Simulation summary

[PBEsol] InAsF6 [R-3, #148]: computed smallest direct gap = 3.625 eV
[r²SCAN] La2NiGaSi2 [Imm2, #44]: density of states within about 0.2 eV of the Fermi level = 0.536 states/eV per atom
[r²SCAN] Ba3Pd2Ga2 [Immm, #71], (100) slab, 6.5 Å film: density of states within about 0.2 eV of the Fermi level = 0.733 states/eV per atom
[r²SCAN] Sc3PdAl3Si2 [P-62m, #189], (10-10) slab, 17.1 Å film: surface energy = 1.42 J/m²
[PET-MAD-S 1.6 (machine-learned potential)] Ga3PAsSb [P1, #1], Cu_i[0], 24-atom cell, from the pure elements: formation energy = 1.51 eV
[HSE03] Ba2GeO2Te2 [P21/m, #11], (010) slab, 9.6 Å film: computed smallest direct gap = 1.993 eV
[r2SCAN+SOC] Sc2HfPd3Ge3 [Amm2, #38]: density of states within about 0.4 eV of the Fermi level = 0.509 states/eV per atom
[HSE06] Pd2P [Fm-3m, #225], (110) slab, 10.0 Å film: computed band gap = 0.00 eV
[LDA (VWN)] WCo3Al2 [P4/mmm, #123], (110) slab, 7.7 Å film: computed band gap = 0.00 eV
[MACE-MPA-0 (machine-learned potential)] Pd8AuSn2 [Immm] (remark: without LO-TO splitting): highest zone-center phonon = 182 cm⁻¹
[PBEsol] L12 Au3Cu, As_Au, 1 in 24 (remark: doubtful): density of states within about 0.4 eV of the Fermi level = 0.323 states/eV per atom
[r²SCAN] TiVMoCo [P4mm], (110) surface, 8.5 Å film: density of states within about 0.2 eV of the Fermi level = 1.001 states/eV per atom